First-principles data

We ran HSE06 on (H3O)2SnCl6·8H2O in P21/c and found that its calculated least direct gap is 4.74 eV, its calculated band gap with spin-orbit coupling is 4.65 eV and its calculated least direct gap with spin-orbit coupling is 4.74 eV. We ran HSE06 on orthorhombic Sr2CmO4 in Pbam and found that its calculated least direct gap is 1.93 eV. We ran HSE06 on trigonal Cs3KHg2H8 in P-3m1 and found that its calculated least direct gap is 4.26 eV, its calculated band gap with spin-orbit coupling is 4.22 eV and its calculated least direct gap with spin-orbit coupling is 4.22 eV. When monoclinic K2LaSbTe4 in P2/m is calculated with HSE06, the calculated least direct gap is 1.88 eV, the calculated band gap with spin-orbit coupling is 1.55 eV and the calculated least direct gap with spin-orbit coupling is 1.67 eV. We ran HSE06 on orthorhombic SmSeCl in Pmmn (remark: 4f levels left out) and found that its calculated least direct gap is 3.22 eV. When monoclinic K14In4O13 in P2_1/c is calculated with HSE06, the calculated least direct gap is 3.31 eV and the calculated band gap with spin-orbit coupling is 3.31 eV. When monoclinic ZnMo2O7 in P2_1 is calculated with HSE06, the calculated least direct gap is 4.91 eV and the calculated band gap with spin-orbit coupling is 4.81 eV. When triclinic C16H16N2O3S in P-1 is calculated with HSE06, the calculated least direct gap is 3.32 eV and the calculated band gap with spin-orbit coupling is 3.32 eV. We ran r²SCAN+U on trigonal KCeMo2O8 in P-3m1 and found that its calculated least direct gap is 1.45 eV. We ran HSE06 on KNiIrCl6 in P312 and found that its calculated least direct gap is 3.67 eV and its calculated band gap with spin-orbit coupling is 3.40 eV. We ran HSE06 on trigonal Nb3SIBr3Cl3 in P3m1 and found that its calculated least direct gap is 1.68 eV, its calculated band gap with spin-orbit coupling is 1.67 eV and its calculated least direct gap with spin-orbit coupling is 1.67 eV. We ran HSE06 on hexagonal LiCe3SiS7 in P6_3 and found that its calculated least direct gap is 2.91 eV. When cubic TlUF6 in Fm-3m is calculated with HSE06, the calculated least direct gap is 4.35 eV. When monoclinic CeCl2F4 in P2/m is calculated with HSE06, the calculated least direct gap is 0.50 eV. When monoclinic C10H20CuN2O6 in P2_1/c is calculated with HSE06, the calculated least direct gap is 4.42 eV. We ran r²SCAN+U on monoclinic K2PuO3 in C2/m and found that its calculated least direct gap is 1.63 eV and its calculated band gap with spin-orbit coupling is 1.38 eV. When monoclinic Sc2OI3 in C2/m is calculated with HSE06, the calculated least direct gap is 1.27 eV, the calculated band gap with spin-orbit coupling is 0.84 eV and the calculated least direct gap with spin-orbit coupling is 1.27 eV. When monoclinic ScAs3O9 in Cc is calculated with HSE06, the calculated least direct gap is 5.48 eV and the calculated band gap with spin-orbit coupling is 5.40 eV. We ran HSE06 on Ru(CO)6(BF4)2 in I4/m and found that its calculated least direct gap is 7.17 eV and its calculated band gap with spin-orbit coupling is 7.16 eV. We ran HSE06 on trigonal Ca2O(OH)2 in P-3m1 and found that its calculated least direct gap is 5.66 eV and its calculated band gap with spin-orbit coupling is 5.65 eV. We ran HSE06 on CuCl2·2H2O in Pmna and found that its calculated least direct gap is 3.66 eV. We ran HSE06 on monoclinic RbTlInCl3 in C2/m and found that its calculated least direct gap is 2.32 eV, its calculated band gap with spin-orbit coupling is 1.92 eV and its calculated least direct gap with spin-orbit coupling is 2.24 eV. We ran HSE06 on monoclinic KCdBe2F8 in C2/m and found that its calculated least direct gap is 2.79 eV. When orthorhombic MgP2 in Pna2_1 is calculated with HSE06, the calculated least direct gap is 2.31 eV and the calculated band gap with spin-orbit coupling is 2.04 eV. When trigonal CsBaTmCl6 in P-31c is calculated with HSE06 (remark: 4f levels left out), the calculated least direct gap is 6.82 eV. We ran HSE06 on monoclinic C14H8Cl2N2O2 in P2_1/c and found that its calculated least direct gap is 3.23 eV and its calculated band gap with spin-orbit coupling is 3.17 eV. We ran HSE06 on orthorhombic Ba2GaSbS5 in Cmc2_1 and found that its calculated least direct gap is 2.38 eV, its calculated band gap with spin-orbit coupling is 1.97 eV and its calculated least direct gap with spin-orbit coupling is 2.37 eV. When monoclinic Cs2ZrGe2O7 in C2/c is calculated with HSE06, the calculated least direct gap is 5.81 eV and the calculated band gap with spin-orbit coupling is 5.81 eV. We ran HSE06 on rhombohedral HoH2Br in R-3m (remark: 4f levels left out) and found that its calculated least direct gap is 2.73 eV. When hexagonal Ca5As3H in P6_3/mcm is calculated with HSE06, the calculated least direct gap is 1.15 eV and the calculated band gap with spin-orbit coupling is 1.09 eV. When rhombohedral ordered CaBr0.5Cl1.5 in R-3m is calculated with HSE06, the calculated least direct gap is 6.21 eV and the calculated band gap with spin-orbit coupling is 6.16 eV. We ran r²SCAN+U+rVV10 on monoclinic TlIn2CrBr6 in P2_1/c and found that its calculated least direct gap is 1.09 eV and its calculated band gap with spin-orbit coupling is 0.99 eV.